{"formula": "gaseous LaMeCl2", "case": "name: dichloro(methyl)lanthanum", "xc": "ωB97M-V without VV10//ωB97X-D3(BJ)", "electric dipole moment [D]": 4.46}
{"formula": "an adatom of H on free-standing monolayer 2H-MoTe2", "xc": "r2SCAN+rVV10", "remark": "the same atoms are lower as another defect; such values missed their lab check", "transition level ε(+/0) measured from the VBM [eV]": 0.73, "transition level ε(+/0) measured down from the CBM [eV]": 0.44, "vacuum-aligned ε(+1/0) [eV]": -4.35, "transition level ε(0/-) measured from the VBM [eV]": 1.17, "transition level ε(0/-) measured down from the CBM [eV]": 0.00, "vacuum-aligned ε(0/-1) [eV]": -3.90}
{"formula": "Cl-covered Si(001)-2×1", "case": "band of the Ge-Cl stretch of Cl bonded to Ge (one mode per cell) at the reacting site before the step H(g) + Cl* → HCl(g) (at a surface Ge atom next to Si), 2.4 nm² cell", "xc": "DFT (PBEsol)", "mean length of the bonds involved in the stretch [Å]": 2.167}
{"formula": "single W atom on freestanding pristine monolayer MoS2 in the 1H phase", "xc": "RPBE on r2SCAN+rVV10 geometries", "remark": "not checked against measurements; assumes that the spin changes freely; a lower state that displaces an atom of the sheet isn't counted", "penetration barrier through the sheet from the most stable site [eV]": 3.11}
{"formula": "polar orthorhombic (Pca21) HfO2", "case": "(011) film at +3% biaxial strain, uniform polarization reversal with oxygen crossing the cation planes, through Pbcm", "xc": "DFT-LDA", "remark": "not checked against measurements", "activation barrier for ferroelectric switching [meV per formula unit]": 155.2, "Ps along c (ΔP/2) [μC cm⁻²]": 71.5}
{"formula": "reaction MoI4* + SiI3* → MoI3* + SiI4* on the Si-terminated tetragonal MoSi2(112) surface", "xc": "optB88-vdW//rev-vdW-DF2", "remark": "the same calculation in rev-vdW-DF2 missed its lab check; close to its periodic image, so may depend on the cell's size; only an estimate, as no saddle converged", "activation energy Ea (reference: reactants adsorbed separately) [eV]": 0.53}
{"formula": "the gas-phase oxidative addition Rh(CH2CHCH2)(CO)2 + SiH2Cl2 → Rh(CH2CHCH2)(SiH2Cl)Cl(CO)2", "xc": "r2SCAN-D4//ωB97X-D3(BJ)", "remark": "the same calculation in ωB97M-V missed its lab check on activation energies", "singlet TS enthalpy relative to isolated reactants (T = 298 K) [kJ/mol]": 58.1}
{"formula": "gas-phase reaction B(allyl)Cl2 → BCl2 + allyl", "xc": "a collision-limit estimate on ωB97M-V//PBE0-D3(BJ)", "remark": "not checked against measurements", "common logarithm of an upper bound on the high-pressure-limit rate constant in s⁻¹ at 200 °C": -23.2, "common logarithm of an upper bound on the high-pressure-limit rate constant in s⁻¹ at 300 °C": -15.9, "common logarithm of an upper bound on the high-pressure-limit rate constant in s⁻¹ at 400 °C": -10.8}
{"formula": "amorphous Al2O3 on SnO(001)", "case": "mean line of the regular O atoms inside the amorphous Al2O3 in a stack", "xc": "HSE06 ΔSCF on HSE06+D3(BJ) geometries", "remark": "one small model of the interface; includes this model's interface dipole", "O 1s XPS binding energy from the valence-band edge of SnO, calibrated with one measured peak [eV]": 531.65}
{"formula": "aqueous [Co(H2P2O7)(H2O)4]", "case": "octahedral, quartet, ligand bound by 2 phosphoryl O, protonated at phosphoryl O ×2; ligand, in any protonation state: pyrophosphate", "xc": "ωB97M-V/SMD//B3LYP-D4 with no outer waters", "intrinsic atomic orbital (IAO) charge of the Co atom [e]": 1.42, "total IAO charge on coordinated H2P2O7 [e]": -1.67, "IAO group charge averaged over the water ligands [e]": 0.06, "q_IAO(most positive H) [e]": 0.440, "spin population on Co": 2.80}
{"formula": "Ru interstitial in amorphous SiOCN with an H content of 11%", "case": "charge state +1, EF at midgap, averaged over the lowest-energy site of each cell", "xc": "DD-PBE0 on r2SCAN geometries", "remark": "not checked against measurements; the glass is a bond-switching model; this method may prefer other sites", "solution energy relative to a free ruthenium atom [eV]": -1.57}
{"formula": "MoOBr4* decomposition to MoOBr3* + Br* over Mo/N-terminated β-Mo2N(001)", "xc": "harmonic transition-state theory on r2SCAN+rVV10//rev-vdW-DF2", "remark": "the same calculation in rev-vdW-DF2 missed its lab check on barriers", "lg(k_fwd/s⁻¹) at 200 °C": 12.4, "lg(k_fwd/s⁻¹) at 300 °C": 12.5, "lg(k_fwd/s⁻¹) at 400 °C": 12.5, "base-10 logarithm of the per-site reverse rate constant in s⁻¹ at 300 °C and unit coverages": 1.5, "log10 γ at 300 °C, γ = reaction probability per gas-surface collision": 0.0}